{"formula": "ordered MoS0.75Se0.5Te0.75", "sg": "Cm", "case": "neutral point defect V(Mo) (next to 2 S, 2 Se and 2 Te), relative to the pure elements, supercell of 24 atoms", "xc": "rev-vdW-DF2", "formation energy [eV]": 4.38}
{"formula": "Ni3Sn2Sb2", "sg": "C2/m", "case": "(001) surface, 5.1 Å film", "xc": "PBEsol", "work function [eV]": 4.34}
{"formula": "GeGaSbTe4", "case": "sheet", "xc": "PBE", "near-Fermi-level density of states (DOS, window half-width ≈ 0.4 eV) [states/eV per atom]": 0.412}
{"formula": "NiO8ICl", "sg": "R3", "case": "atomically thin sheet, layer count 2", "xc": "r2SCAN", "remark": "doubtful", "ionization energy [eV]": 8.66}